Simulation summary

| formula | system | theory | remark | result |
|---|---|---|---|---|
| gaseous SiFBr2I | name: dibromofluoroiodosilane | B2GP-PLYP-D3(BJ)//ωB97X-D3(BJ) | not checked against measurements | adiabatic electron affinity (AEA) 1.27 eV; vertical photodetachment energy of the anion 2.71 eV |
| gaseous CH3NC(CH3)NCH2 | - | ωB97M-V//ωB97X-D3(BJ) | not checked against measurements | adiabatic electron affinity (AEA) 0.12 eV |
| gaseous SnMe3(OCH2CF3) | name: trimethyl(2,2,2-trifluoroethoxo)tin | r2SCAN-D4//ωB97X-D3(BJ) | not checked against measurements; the ion is at best metastable; a dipole-bound anion wouldn't show in this basis | adiabatic electron affinity (AEA) 0.18 eV |
| gaseous TaCl4(SMe2) | name: tetrachloro(dimethyl sulfide)tantalum | ωB97M-V//ωB97X-D3(BJ) | not checked against measurements | adiabatic electron affinity (AEA) 1.77 eV |
| gaseous BMe(AsH3) | name: (arsine)(methyl)boron | PBE0-D3(BJ)//ωB97X-D3(BJ) | not checked against measurements; a ground state's spin is unsure; the ion is at best metastable | adiabatic electron affinity (AEA) 0.40 eV |
| gaseous FeF(CO)4 | name: tetracarbonylfluoroiron | r2SCAN-D4//ωB97X-D3(BJ) | not checked against measurements; the double hybrid and the other functionals disagree | adiabatic electron affinity (AEA) 2.67 eV; vertical photodetachment energy of the anion 3.38 eV |
| gaseous benzotriazole | - | PBE0-D3(BJ)//ωB97X-D3(BJ) | this method's mean absolute error is over its lab check's limit; more diffuse functions might bind the anion more; the ion is at best metastable; a dipole-bound anion wouldn't show in this basis | adiabatic electron affinity (AEA) 0.01 eV |
| gaseous GeH(OMe)3 | name: trimethoxygermane | PBE0-D3(BJ)//ωB97X-D3(BJ) | not checked against measurements; the ion is at best metastable | adiabatic electron affinity (AEA) -0.18 eV; vertical photodetachment energy of the anion 1.85 eV |
| gaseous SbH2(vinyl) | name: dihydrido(vinyl)antimony | CCSD(T)//ωB97X-D3(BJ) | not checked against measurements; the ion is at best metastable | adiabatic electron affinity (AEA) -0.48 eV; vertical photodetachment energy of the anion 0.48 eV |
| gaseous AlH2(tBu) | name: (tert-butyl)dihydridoaluminium | r2SCAN-D4//ωB97X-D3(BJ) | not checked against measurements | adiabatic electron affinity (AEA) 0.57 eV; vertical photodetachment energy of the anion 1.19 eV |
| gaseous CF3C≡CH | name: 3,3,3-trifluoropropyne | PBE0-D3(BJ)//ωB97X-D3(BJ) | this method's mean absolute error is over its lab check's limit; the ion is at best metastable | adiabatic electron affinity (AEA) -0.02 eV |
| gaseous ZrCp2Me | name: bis(cyclopentadienyl)(methyl)zirconium | r2SCAN-D4//ωB97X-D3(BJ) | not checked against measurements; a ground state's spin is unsure | adiabatic electron affinity (AEA) 0.19 eV; vertical photodetachment energy of the anion 0.21 eV |
| gaseous MgH(NH2) | name: amidohydridomagnesium | ωB97M-V//ωB97X-D3(BJ) | not checked against measurements; the ion is at best metastable | adiabatic electron affinity (AEA) -0.01 eV; vertical photodetachment energy of the anion 0.50 eV |
| gaseous InMe3(thf) | name: trimethyl(tetrahydrofuran)indium | ωB97M-V//ωB97X-D3(BJ) | not checked against measurements; the ion is at best metastable; a dipole-bound anion wouldn't show in this basis | EA_ad (anion is a loosely bound fragment complex) -0.12 eV |
| gaseous WF5(NHMe2) | name: (dimethylamine)pentafluorotungsten | ωB97M-V//ωB97X-D3(BJ) | not checked against measurements | adiabatic electron affinity (AEA) 1.72 eV |
| gaseous As(OMe)3 | name: trimethoxyarsine | B2GP-PLYP-D3(BJ)//ωB97X-D3(BJ) | not checked against measurements; the ion is at best metastable | adiabatic electron affinity (AEA) -0.33 eV; vertical photodetachment energy of the anion 1.75 eV |
| gaseous Te2 | name: ditellurium | ωB97M-V//ωB97X-D3(BJ) | - | adiabatic electron affinity (AEA) 2.23 eV |
| gaseous GeMe2F2 | name: difluorodimethylgermane | r2SCAN-D4//ωB97X-D3(BJ) | not checked against measurements; the ion is at best metastable; a dipole-bound anion wouldn't show in this basis | adiabatic electron affinity (AEA) -0.12 eV |
| gaseous SiH3I | name: iodosilane | ωB97M-V//ωB97X-D3(BJ) | not checked against measurements | adiabatic electron affinity (AEA) 0.33 eV; vertical photodetachment energy of the anion 2.00 eV |
| gaseous AlH2(NHMe2) | name: (dimethylamine)dihydridoaluminium | ωB97M-V//ωB97X-D3(BJ) | not checked against measurements | adiabatic electron affinity (AEA) 0.41 eV |
| gaseous iPr-amd | name: the neutral radical of the N,N'-diisopropylacetamidinato ligand | PBE0-D3(BJ)//ωB97X-D3(BJ) | this method's mean absolute error is over its lab check's limit | adiabatic electron affinity (AEA) 1.78 eV |
| gaseous SiF3(NH2) | name: aminotrifluorosilane | CCSD(T)//ωB97X-D3(BJ) | not checked against measurements; the ion is at best metastable; a dipole-bound anion wouldn't show in this basis | adiabatic electron affinity (AEA) -0.92 eV |
| gaseous InMe(CH2Ph) | name: (benzyl)(methyl)indium | ωB97M-V//ωB97X-D3(BJ) | not checked against measurements | adiabatic electron affinity (AEA) 1.61 eV |
| gaseous HfF4(NH3) | name: amminetetrafluorohafnium | B2GP-PLYP-D3(BJ)//ωB97X-D3(BJ) | not checked against measurements; the ion is at best metastable; a dipole-bound anion wouldn't show in this basis | EA_ad (anion is a loosely bound fragment complex) -0.41 eV |